Computed values

With DFT (PBEsol), we obtain for Fr$_{2}$P$_{3}$ (Fmmm) a ΔH$_{f}$ of -0.43 eV per atom. With HSE06 hybrid DFT, we obtain for Al$_{2}$Ti$_{5}$C$_{3}$ MAX phase (+2% biaxial strain in (11$\bar{2}$0), no Poisson relaxation) a computed E$_{gap}$ of 0.00 eV. Calculations on AlFeRu$_{2}$ (Fm$\bar{3}$m) (under biaxial strain of -0.8% in the (110) plane) with DFT-LDA (remark: not the ground state) yield a near-Fermi-level density of states (DOS, window half-width ≈ 0.2 eV) of 0.778 states/eV per atom, a mean Fermi velocity ⟨v$_{F}$⟩ of 3.043 10⁵ m/s, a spin polarization around the Fermi energy of 38.81 %, a largest atomic spin magnetic moment of 2.451 Bohr magnetons, a magnetocrystalline anisotropy per atom (positive favours an easy axis over an easy plane) of -0.007 meV per atom and a K$_{MCA}$ (> 0 for an easy axis) of -0.090 MJ/m³. Calculations on Co$_{2}$CrGe (P4/mmm) (under biaxial strain of -1.6% in the (110) plane) with DFT (PBEsol) yield a near-Fermi-level density of states (DOS, window half-width ≈ 0.2 eV) of 0.519 states/eV per atom, a mean Fermi velocity ⟨v$_{F}$⟩ of 2.348 10⁵ m/s, a spin polarization around the Fermi energy of 95.77 %, a largest atomic spin magnetic moment of 1.963 Bohr magnetons, an E(ε) − E(0) of 5.068 meV per atom and an avg. in-plane stress (+ = tension) of -4.160 GPa. With DFT-LDA, we obtain for PtCoRuV (Pmmm) a near-Fermi-level density of states (DOS, window half-width ≈ 0.2 eV) of 0.699 states/eV per atom and a mean Fermi velocity ⟨v$_{F}$⟩ of 3.821 10⁵ m/s. Calculations on Hf$_{4}$O (Pm$\bar{3}$m) with DFT (PBEsol) yield an atomic volume of 17.5 Å^3/atom. With DFT (PBEsol), we obtain for FeTa$_{3}$ (Pm$\bar{3}$n) a near-Fermi-level density of states (DOS, window half-width ≈ 0.2 eV) of 0.730 states/eV per atom, a Hill shear modulus of 99.08 GPa, a Young's modulus E in the Hill approximation of 260.3 GPa, a second-order elastic constant C$_{11}$ of 458.9 GPa, a second-order elastic constant C$_{12}$ of 119.3 GPa and a second-order elastic constant C$_{44}$ of 67.99 GPa. Calculations on AlCsS$_{2}$ (C2/c) (fixed CsAlSe$_{2}$ cell) with r2SCAN meta-GGA (remark: doubtful) yield a harmonic average of the effective mass of holes over crystal directions of 2.601 mₑ. With DFT (PBEsol), we obtain for Nb3GaN (Cmcm) (-1.6% biaxial strain in the (001) plane) a computed E$_{gap}$ of 0.00 eV. With HSE06 hybrid DFT, we obtain for NbCsN$_{2}$ (Fd$\bar{3}$m) a computed E$_{g}$ (direct) of 2.619 eV and a 50th-percentile optical transition energy of 5.827 eV. Calculations on Al$_{8}$NbTi$_{3}$ (Cm) (uniaxially strained by +2% along [010], zero transverse strain) with BEEF-vdW yield a near-Fermi-level density of states (DOS, window half-width ≈ 0.4 eV) of 0.463 states/eV per atom. With PET-MAD-S 1.6 (machine-learned potential), we obtain for In5GaAs4Sb2 (Pmm2) a lowest optical phonon frequency at Γ (imaginary shown as negative) of 33.54 cm-1. With DFT-LDA, we obtain for Be$_{3}$PbS$_{3}$Se (Pmm2) a ΔH$_{f}$ of -0.77 eV per atom. With HSE06 hybrid DFT, we obtain for CrCuSr$_{2}$O$_{3}$S (Pmmn) (↑↑↓↓) a magnetization M of 0.00 μB/atom. Calculations on CuNiBa$_{6}$ (P$\bar{3}$1c) with DFT (PBEsol) yield a lowest optical phonon frequency at Γ (imaginary shown as negative) of 26.42 cm-1. With SevenNet-l3i5 (machine-learned potential), we obtain for NaKRbP (P6$_{3}$mc) (remark: without LO-TO splitting) a highest-frequency Γ mode without LO–TO splitting of 175 cm-1.